First-principles data

- FeNiPt2 (No. 139): r2SCAN meta-GGA volume-normalized absorption cross section of a small nanosphere in water (400–700 nm) 10 μm²/μm³, volume-normalized absorption cross section of a small nanosphere in water (700–1350 nm) 4.4 μm²/μm³
- Y5Rh2Au2 (No. 64): r2SCAN meta-GGA Y 4d partial density of states at the Fermi level per eV per Y atom 0.87, Rh 4d partial density of states at the Fermi level per eV per Rh atom 0.24, Au 5d partial density of states at the Fermi level per eV per Au atom 0.076
- Cs2Mo3O9(SeO3) (No. 173): HSE06 hybrid DFT computed energy band gap 3.80 eV
- HfPdAg (No. 63): r2SCAN meta-GGA B0 154 GPa
- C11H18O3 (No. 4): r2SCAN+rVV10 shifted to the HSE06 gap n(0) 1.60, clamped-ion dielectric permittivity ε(∞) 2.56, refractive index at a wavelength of 589 nm 1.61, long-wavelength birefringence 0.111, birefringence (λ = 589 nm) 0.122, reciprocal dispersive power 56
- (HCl)(HI) (No. 8): r2SCAN+rVV10 shifted to the HSE06 gap n(0) 1.72, clamped-ion dielectric permittivity ε(∞) 2.95, refractive index at a wavelength of 589 nm 1.75, long-wavelength birefringence 0.185, birefringence (λ = 589 nm) 0.200, reciprocal dispersive power 33
- SrCa2InN (No. 123): r2SCAN+rVV10 interband part of Im ε(ω) at a photon energy of 0.5 eV 18, interband part of Im ε(ω) at a photon energy of 0.75 eV 9.4, interband part of Im ε(ω) at a photon energy of 1 eV 12, interband part of Im ε(ω) at a photon energy of 1.25 eV 8.9, interband part of Im ε(ω) at a photon energy of 1.5 eV 6.7, interband part of Im ε(ω) at a photon energy of 2 eV 5.7
- RbGe (No. 142): r2SCAN meta-GGA number of 4p electrons per rubidium atom in filled states 6.0, occupied Rb 4p band centre relative to the VBM -12.39 eV, number of 4s electrons per germanium atom in filled states 1.6, occupied Ge 4s band centre relative to the VBM -6.94 eV, number of 4p electrons per germanium atom in filled states 3.0, occupied Ge 4p band centre relative to the VBM -1.51 eV
- Ba3Ag8Zn3 (Immm): r2SCAN meta-GGA volume-normalized absorption cross section of a small nanosphere in water (400–700 nm) 26 μm²/μm³, volume-normalized absorption cross section of a small nanosphere in water (700–1350 nm) 4.8 μm²/μm³
- Y2Mg2Zn15 (No. 166): r2SCAN meta-GGA wavelength at the reflectance minimum 700 nm, reflectance at the dip 61 %
- Li2Mg2NiPtSn2 (No. 115): r2SCAN meta-GGA shortest Li–Sn bond length 2.70 Å, shortest Ni–Sn bond length 2.70 Å, shortest Li–Mg bond length 2.75 Å, shortest Mg–Pt bond length 2.75 Å
- CdBe2Se3 (No. 43): r2SCAN meta-GGA elastic stiffness C11 120 GPa, elastic stiffness C12 31.6 GPa, elastic stiffness C13 51.6 GPa, elastic stiffness C22 125 GPa, elastic stiffness C23 51.1 GPa, elastic stiffness C33 93.9 GPa
- Sr3U2PuN6 (C2/m): r2SCAN meta-GGA density of states at the Fermi level with spin-orbit coupling 0.44 per eV per atom
- SrIrIn5 (No. 123): r2SCAN meta-GGA interband part of Im ε(ω) at a photon energy of 0.5 eV 28, interband part of Im ε(ω) at a photon energy of 0.75 eV 29, interband part of Im ε(ω) at a photon energy of 1 eV 36, interband part of Im ε(ω) at a photon energy of 1.25 eV 40, interband part of Im ε(ω) at a photon energy of 1.5 eV 34, interband part of Im ε(ω) at a photon energy of 2 eV 22
- Hf2Mn (No. 63): r2SCAN meta-GGA Mn local moment 3.74 μB
- Na2MnHfS4 (No. 10): HSE06 hybrid DFT computed energy band gap 1.52 eV